Computed values

r²SCAN gives substitutional Ge on the In site (Ge_{In}) in tetragonal InRu₃Y₄ (space group P4/mmm, No. 123) (1-in-4 replacement) a DOS within ~0.4 eV of EF of 0.530 states/eV per atom.
SCAN+rVV10 gives a (112̄0) slab of trigonal ordered AlP₀.₂₅As₀.₇₅ (space group P3m1, No. 156) (9.9-Å-thick slab) a computed energy band gap of 2.0 eV.
HSE06+D3(BJ) gives monoclinic Cl₂Se₂Th (space group C2/m, No. 12) a computed minimum vertical band gap of 2.062 eV.
PET-OMAD-S (machine-learned potential) gives monoclinic Ba₃Pb₄Zn₂ (space group C2/m, No. 12) a ΔEf of -0.4 eV/atom.
r²SCAN gives the neutral S vacancy (V_{S}) in hexagonal Hf₄N₂SZn (space group P6̄m2, No. 187) (pure-element reservoirs, 32-atom supercell) a defect formation enthalpy ΔHf of 3.9 eV.
PET-OMat-S (machine-learned potential) predicts that neutral antisite As on the S sublattice (As_{S}) in rhombohedral As₄GeS₃Y₈ (space group R3̄m, No. 166) (pure-element reservoirs, 32-atom supercell) has a defect formation enthalpy ΔHf of 1.1 eV.
r2SCAN+D4 predicts that a neutral Ga-on-Zn antisite (site 1 of 2) in Zn3GaO4 (space group I-42m) (32-atom cell) has a DOS within ~0.4 eV of EF of 0.101 states/eV per atom.
r²SCAN predicts that triclinic Ge₂PbSSn₂Te₄ (space group P1, No. 1) has a V/N of 31 Å^3/atom.